DFT results

| Compound | Symmetry | Theory | Result |
|---|---|---|---|
| tetragonal LiThF5 | I41/a | r²SCAN | K/G 2.06; longitudinal speed of sound 4.80 km/s; shear wave velocity 2.61 km/s; Debye-averaged speed of sound 2.91 km/s; Debye temperature θD 364 K; minimum lattice contribution to the thermal conductivity 0.99 W m-1 K-1 |
| orthorhombic Mg2PtZn | Cmcm | r²SCAN | product of resistivity and electron mean free path along the least favourable axis 15.3 ×10⁻¹⁶ Ω m² |
| orthorhombic RbK2PuO5 | Immm | r²SCAN | density of states effective mass for electrons 17 m₀; conduction band effective density of states Nc at room temperature 1.8e+21 cm^-3; CB1–CB2 separation within the CBM spin channel 0.00 eV; hole effective mass mh* 7.1 m₀; valence-band density-of-states effective mass 9.0 m₀; VB effective density of states at room temperature 6.8e+20 cm^-3 |
| orthorhombic VMo2B4 | Immm | r²SCAN | G 217 GPa; Young's modulus of elasticity 528 GPa; Poisson ratio (ν) 0.21; calculated density 7.34 g/cm³; bulk modulus 307 GPa; universal anisotropic index 0.11 |
| trigonal Ba3Fe2HfO9 | P-3m1 | r²SCAN+U | average volume per atom 13.1 A^3/atom |
| orthorhombic Sr(BF4)Br | Pmn21 | r²SCAN | modulus of the boron nuclear quadrupole coupling e²Qq/h 0.220 MHz; position of the highest-frequency peak in the boron NQR spectrum 0.113 MHz; EFG tensor eigenvalue Vzz for Br 5.27 ×10²¹ V/m²; EFG asymmetry parameter η at the Br site 0.18; modulus of the bromine nuclear quadrupole coupling e²Qq/h 39.3 MHz; position of the highest-frequency peak in the bromine NQR spectrum 19.8 MHz |
| triclinic C18S2F10 | P-1 | r²SCAN+rVV10 | shortest C–F distance 1.33 angstrom; smallest carbon–carbon separation d_min 1.38 angstrom; shortest C–S distance 1.73 angstrom |
| orthorhombic Sc5Rh3 | Cmmm | r²SCAN | Im ε_inter at ħω = 0.5 eV 60; Im ε_inter at ħω = 0.75 eV 58; Im ε_inter at ħω = 1 eV 43; Im ε_inter at ħω = 1.25 eV 29; Im ε_inter at ħω = 1.5 eV 24; Im ε_inter at ħω = 2 eV 16 |
| Ba5Ga6 | P63/mcm | HSE | computed Eg 0.00 eV |
| tetragonal ordered AuGa1.5Al0.5 | P-4m2 | r²SCAN | bare plasma frequency ωpl 7.45 eV; root mean square (RMS) electron velocity on the Fermi surface 11.6 ×10⁵ m/s; ρλ 11.0 ×10⁻¹⁶ Ω m²; lowest plasma frequency ωp 7.19 eV; plasma frequency along the direction where it is highest 7.58 eV; best-axis ρλ 10.6 ×10⁻¹⁶ Ω m² |
| tetragonal La4YGa5 | P4/mmm | r²SCAN | DOS(EF) 0.45 per eV per atom |
| tetragonal MgIr4B4 | P42/n | r²SCAN | G 64.3 GPa; Young's modulus of elasticity 177 GPa; Poisson ratio (ν) 0.37; calculated density 12.2 g/cm³; bulk modulus 221 GPa; universal anisotropic index 1.0 |
| monoclinic Tl2BeCl4 | P21/m | r²SCAN+rVV10 | electron effective mass 0.52 m₀ |
| orthorhombic Ti5Ta5Ge6 | Amm2 | r²SCAN | Bader volume averaged over Ti sites 10.5 Å3; Bader volume averaged over Ta sites 17.3 Å3; Bader volume averaged over Ge sites 19.7 Å3 |
| orthorhombic Sc11Ni4Al9 | Cmmm | r²SCAN | shortest Sc–Ni distance 2.55 angstrom; shortest Ni–Al distance 2.70 angstrom; shortest Sc–Al distance 2.88 angstrom |
| cubic MgPdCuAl | F-43m | r²SCAN | bare plasma frequency ωpl 8.26 eV; root mean square (RMS) electron velocity on the Fermi surface 11.6 ×10⁵ m/s; ρλ 8.39 ×10⁻¹⁶ Ω m² |